Simulation summary

1. amorphous indium gallium oxide with an atomic In:Ga ratio of 1:2, O atom (bonded to 1 In and 2 Ga; 1.86 Å from the defect) at interstitial H (charge -1; as a hydroxyl; nearest metals Ga at 2.4 Å, Ga at 2.5 Å, Ga at 2.7 Å, Ga at 2.8 Å and In at 3.2 Å): LAK on r2SCAN geometries (remark: such values missed their lab check; a learned potential made the glass; it may ionize in a larger cell; metals trap two of the electrons, and in HSE06 such forms are almost never as stable as charge +1) quadrupole coupling C_Q of ¹⁷O -5.10 MHz
2. osmium (P6₃/mmc), free-standing (0001) nanofilm (thickness 0.65 nm), 3 atomic layers thick, top surface covered by an ordered fluorine overlayer at 7.7 atoms nm⁻², T = 300 K, current ∥ [1-100]: PBEsol on rescaled r2SCAN geometries (remark: not checked against measurements) ballistic conductance per width 9.44 G₀/nm, ballistic conductance per cross-sectional area 1.13 ×10¹⁵ S/m², ratio to the bulk's ballistic conductance per area 0.997, ratio to the bulk's conductivity (at the same constant relaxation time) 0.884, ratio to the clean film's ballistic conductance (along the same crystal direction) 0.768
3. the reactant complex of the gas-phase abstraction Al(CH3CH(CH3)O)(CH3)2 + NH2 → Al(CH3CH(CH2)O)(CH3)2 + NH3, doublet: ωB97X-D3(BJ) C-H distance (bond that the reaction breaks) 1.10 Å, C-H Mayer bond order (bond that the reaction breaks) 0.96, N-H distance (bond that the reaction forms) 3.09 Å, N-H Mayer bond order (bond that the reaction forms) 0.00
4. oxygen vacancy near the a-HfO₂/a-SiO₂ interface, depth in a-SiO₂ = 1.5 Å, relative to interface 1: TASK (remark: one site in one model; the same calculation in HSE06 missed its lab check) transition level above valence band of amorphous HfO2 (+2/0) 2.91 eV
5. HCOOH coadsorbed with acac on Ir(111) (acac preadsorbed at 3.1 nm⁻²), 1.61 nm² cell, acac: acetylacetonate: optB88-vdW//rev-vdW-DF2 (remark: the same calculation in rev-vdW-DF2 missed its lab check on clean surfaces; the layer rearranges into a lower form than its reference; the layer has a lower arrangement that the search missed; the search may have missed a lower arrangement of the layer) adsorption energy (negative if bound) -0.74 eV
6. scandium incorporated at one Si lattice site 0.5 Å beneath the Si-terminated (112) surface of WSi₂ (tetragonal), scandium relaxes away from the ideal site: BEEF-vdW on rescaled rev-vdW-DF2 geometries (remark: the same calculation in rev-vdW-DF2 missed its lab check on pure metals) substitution energy (Sc taken from solid Sc, Si returned to solid Si) -0.85 eV, segregation energy (from the like site 4.4 Å deep, negative if this site is favored) -1.92 eV
7. monoclinic ZrO2 (P21/c), La on Zr's site next to Ti on Zr's site, in its lowest form at each charge: DFT-HSE06 (remark: not checked against measurements) relaxation volume (charge -2, Fermi level at the valence band top) 12.1 Å³, relaxation volume (charge -2, Fermi level at the conduction band bottom) 13.2 Å³
8. Al(N(CH₃)₂)Cl/NiAl(100) (Al termination): rev-vdW-DF2 shortest bond from adsorbate Al to surface Al 2.66 Å, shortest bond from adsorbate N to surface Al 1.99 Å, Al-N bond length within the adsorbate 1.99 Å, C-N bond length within the adsorbate 1.49 Å, Al-Cl bond length within the adsorbate 2.15 Å